First-principles data

crystal; space group; system; theory; volume [A^3/atom]
B2PAs; I-42d; +1.6% uniaxial strain along [001]; r²SCAN; 13
TaSbRh6; P4/mmm; -; MACE-MPA-0 (machine-learned potential); 15